With MS-PBEl, we obtain for La substituting for Y (4-fold site) in Y3Si2 (space group P4/mbm) (1 in 18) (remark: doubtful: it includes the strain energy of another functional's geometry) a substitution energy of 0.8 eV.